VCo3Pd2 (C2/m), on the lattice of VCo3Ni2
functional: r2SCAN
remark: doubtful
density of states within about 0.2 eV of the Fermi energy: 0.821 states/eV per atom
spin polarization ratio near the Fermi energy: -55.63 %
maximum spin magnetic moment on a single atom: 1.483 μB

Sr2ZrTaO6 (Fm-3m), on the lattice of Ba2ZrTaO6
functional: r2SCAN
density of states within about 0.2 eV of the Fermi energy: 0.209 states/eV per atom
Hill shear modulus: 77.56 GPa
polycrystalline Young's modulus (Hill): 198.3 GPa
C$_{11}$: 305.5 GPa
C$_{12}$: 71.03 GPa
C$_{44}$: 58.48 GPa

TaTi$_{5}$C$_{2}$ (Pm)
functional: PBEsol
density of states within about 0.2 eV of the Fermi energy: 0.810 states/eV per atom

HfTe (P4/nmm), +2.4% (001) biaxial strain
functional: r2SCAN+D3(BJ)
density of states within about 0.2 eV of the Fermi energy: 0.538 states/eV per atom
average v$_{F}$: 3.209 10⁵ m/s
total energy per atom referenced to zero strain: 18.73 meV atom⁻¹
half-trace of the in-plane stress tensor (compression negative): 4.902 GPa

BaSrMg2In6 (C222), -1.5% biaxial strain in the (001) plane
functional: r2SCAN
density of states within about 0.2 eV of the Fermi energy: 0.286 states/eV per atom
total energy per atom referenced to zero strain: 3.611 meV atom⁻¹
half-trace of the in-plane stress tensor (compression negative): -1.403 GPa

Ce$_{2}$Se$_{2}$BrCl (P$\bar{4}$m2), -2% uniaxial deformation along [001]
functional: PBEsol+SOC
density of states within about 0.2 eV of the Fermi energy: 2.793 states/eV per atom
maximum spin magnetic moment on a single atom: 0.861 μB
highest atom-resolved orbital moment m$_{L}$ in absolute value: 1.077 μB

Cu$_{2}$CoSn (F$\bar{4}$3m), using the Au$_{2}$CoSn cell parameters
functional: HISS
density of states within about 0.2 eV of the Fermi energy: 0.201 states/eV per atom
spin polarization ratio near the Fermi energy: -3.74 %
maximum spin magnetic moment on a single atom: 2.031 μB

In$_{3}$P$_{2}$As (Immm)
functional: r2SCAN
density of states within about 0.2 eV of the Fermi energy: 0.510 states/eV per atom

TcCuF$_{6}$ (R$\bar{3}$), +0.75% (0001) biaxial strain
functional: OFR2
remark: doubtful: the average over energy may be far from the value at the Fermi level itself, and can even change the other way
density of states within about 0.2 eV of the Fermi energy: 1.498 states/eV per atom

Ta$_{2}$Fe$_{3}$Co (R$\bar{3}$m), magnetic configuration: parallel
functional: MVS
density of states within about 0.2 eV of the Fermi energy: 1.074 states/eV per atom
spin polarization ratio near the Fermi energy: 10.35 %
maximum spin magnetic moment on a single atom: 2.397 μB

Cu$_{3}$In$_{2}$Ge (Amm2)
functional: r2SCAN
density of states within about 0.2 eV of the Fermi energy: 0.343 states/eV per atom

ZrTaSe2Te2 (P-3m1), at 1.5 GPa
functional: HSE06+D3(BJ)
density of states within about 0.2 eV of the Fermi energy: 0.371 states/eV per atom

Zr2PbP (P63/mmc), -1% biaxial strain in the (10-10) plane
functional: vdW-DF3-opt2
remark: doubtful: the average over energy may be far from the value at the Fermi level itself, and can even change the other way
density of states within about 0.2 eV of the Fermi energy: 0.744 states/eV per atom

Ti$_{5}$W$_{4}$ (I4/mmm)
functional: PBEsol
density of states within about 0.2 eV of the Fermi energy: 1.429 states/eV per atom

NpAs2 (P4/nmm)
functional: r2SCAN
density of states within about 0.2 eV of the Fermi energy: 0.483 states/eV per atom
spin polarization ratio near the Fermi energy: 39.75 %
maximum spin magnetic moment on a single atom: 3.181 μB
experimental value: ordered moment 1.45 μB (ZrSiS type, for Np)

CaMg$_{2}$Ge$_{2}$ (I4/mmm), using the BaMg$_{2}$Ge$_{2}$ cell parameters
functional: OFR2
density of states within about 0.2 eV of the Fermi energy: 0.287 states/eV per atom

HfGa$_{2}$ (Cmcm)
functional: LAK
remark: doubtful
density of states within about 0.2 eV of the Fermi energy: 0.446 states/eV per atom

VRu$_{3}$ (P6$_{3}$/mmc)
functional: WC
density of states within about 0.2 eV of the Fermi energy: 1.368 states/eV per atom

cobalt monogermanide (F$\bar{4}$3m)
functional: PBEsol
density of states within about 0.2 eV of the Fermi energy: 0.635 states/eV per atom
average v$_{F}$: 4.955 10⁵ m/s
total energy with respect to the C2/m structure: 817.3 meV atom⁻¹

Co2Fe (I4/mcm)
functional: PBEsol
density of states within about 0.2 eV of the Fermi energy: 1.131 states/eV per atom
spin polarization ratio near the Fermi energy: 2.30 %
maximum spin magnetic moment on a single atom: 1.653 μB

epsilon-dititanium nitride (P4$_{2}$/mnm), +2.4% (110) biaxial strain
functional: r2SCAN
density of states within about 0.2 eV of the Fermi energy: 0.482 states/eV per atom
total energy per atom referenced to zero strain: 19.92 meV atom⁻¹
half-trace of the in-plane stress tensor (compression negative): 10.52 GPa

anti-NiAs-type niobium nitride, -1.5% uniaxial deformation along [11$\bar{2}$0]
functional: r2SCAN
density of states within about 0.2 eV of the Fermi energy: 0.173 states/eV per atom
average v$_{F}$: 4.546 10⁵ m/s
total energy per atom referenced to zero strain: 3.908 meV atom⁻¹
uniaxial stress (tension positive): -7.991 GPa

Sr$_{2}$RhAl (R3m)
functional: r2SCAN
density of states within about 0.2 eV of the Fermi energy: 0.641 states/eV per atom
average v$_{F}$: 4.200 10⁵ m/s
Hill shear modulus: 8.89 GPa
polycrystalline Young's modulus (Hill): 24.10 GPa
C$_{11}$: 60.66 GPa
C$_{12}$: 36.94 GPa

TaW$_{7}$ (C2/m)
functional: r2SCAN
density of states within about 0.2 eV of the Fermi energy: 0.349 states/eV per atom